- Al₂In₄P₃Sb₂As [R3, rhombohedral], under biaxial strain of -2.25% in the (101̄0) plane: PET-OMat-S+D3(BJ) (machine-learned potential) cell volume per atom 26.1 A^3/atom
- Cd₃AsCl₃ [Pm, monoclinic]: r2SCAN (remark: doubtful: two programs disagree under PBEsol) ∠(a, c) of the conventional cell 99.21 degrees
- InCd₂SrGe [I4mm, tetragonal]: PET-OMAD-S (machine-learned potential) (remark: without LO-TO splitting) highest optical phonon frequency at Γ 202 1/cm
- SnPt3S8 [C2/m]: r²SCAN+D3(BJ) (remark: doubtful: the reference from which the result counts may be unsound) formation energy -0.54 eV per atom